Computed values

Compound	System	Theory	Remark	Binding energy E_b of the copper 2p3/2 level with respect to the vacuum level of the surface without adsorbates (calibrated to one measured line) [eV]
clean Cu2O(111) surface	surface Cu atom (bonded to O; 1.2 Å below the adsorbate-free surface's top heavy atom) beside reacted AlMe2(OiPr) (split into C4H10AlO (on Cu and O) and CH3 (on O)), surface coverage 0.81 nm⁻²	PBEsol ΔSCF on r2SCAN+rVV10 geometries	its lab check passed, but had no case like this; another termination may be more stable; the surface is metastable, as it has a lower form; includes a rearrangement of the slab; its calibration, in a metal, may not carry over; other products may be lower; less sure for a transition metal in a compound	937.44